Compound	Symmetry	Functional	Remark	E − E(Fd-3m) [meV per atom]
willemite-II Si3N4	I-43d	non-SCC DFTB (tight binding)	-	-708.5
2H-SnS2	P-3m1	LDA	doubtful: it includes the strain energy of another functional's geometry	-5.85
GeO2	P41212	r2SCAN	-	-136.8